We ran GGA-PBE on Ba2BiTaO6 (space group P4/mmm, #123) and found that its density of states N(E) averaged over approximately E_F ± 0.2 eV is 0.105 states/eV per atom.

When NbSiBi (space group P4/nmm, #129) is calculated with r2SCAN meta-GGA, the density of states N(E) averaged over approximately E_F ± 0.2 eV is 0.267 states/eV per atom, the modulus of rigidity (Hill average) is 85.07 GPa, the polycrystalline Young's modulus (Hill) is 206.2 GPa, the C11 is 223.3 GPa, the C12 is 82.18 GPa and the C13 is 74.27 GPa.

When Ta2NbSi6 (space group C222, #21) is calculated with PW91, the density of states N(E) averaged over approximately E_F ± 0.2 eV is 0.369 states/eV per atom.

When GdCuSn (space group P63mc) (-1% uniaxial strain along [1-100]) is calculated with GGA-PBEsol (remark: doubtful), the density of states N(E) averaged over approximately E_F ± 0.2 eV is 0.201 states/eV per atom and the spin polarisation in the vicinity of the Fermi level is 32.09 %.

When Ta2Nb2CN3 (space group I4/mmm) (+3% biaxial strain in the (001) plane, other dimensions held) is calculated with r2SCAN meta-GGA, the density of states N(E) averaged over approximately E_F ± 0.2 eV is 0.487 states/eV per atom, the E_strain is 46.07 meV/atom and the avg. in-plane stress (+ = tension) is 20.94 GPa.

We ran SCAN on TaNbN (space group P4/nmm, #129) ([110] axis strained uniaxially by +1.6%) and found that its density of states N(E) averaged over approximately E_F ± 0.2 eV is 0.509 states/eV per atom.

We ran DFT-LDA on SnGe (space group P2/c, #13) and found that its density of states N(E) averaged over approximately E_F ± 0.2 eV is 0.419 states/eV per atom and its mean Fermi speed is 10.71 10⁵ m/s.

When K2TaBiO6 (space group Amm2, #38) is calculated with DFT-LDA (remark: doubtful), the density of states N(E) averaged over approximately E_F ± 0.2 eV is 0.191 states/eV per atom.

We ran AM05 on CuAlSn (space group I4mm, #107) and found that its density of states N(E) averaged over approximately E_F ± 0.2 eV is 0.368 states/eV per atom and its mean Fermi speed is 11.75 10⁵ m/s.

We ran SCAN on dicobalt silicide (Co2Si) (space group P6_3/mmc, #194) (at 10 GPa) and found that its density of states N(E) averaged over approximately E_F ± 0.2 eV is 0.695 states/eV per atom.

We ran r2SCAN meta-GGA on MoVN2 (space group P4/mmm, #123) and found that its density of states N(E) averaged over approximately E_F ± 0.2 eV is 0.741 states/eV per atom and its mean Fermi speed is 4.221 10⁵ m/s.

We ran r2SCAN meta-GGA on LiCd (space group Fd-3m, #227) (fixed LiAl cell) and found that its density of states N(E) averaged over approximately E_F ± 0.2 eV is 0.280 states/eV per atom and its mean Fermi speed is 11.67 10⁵ m/s.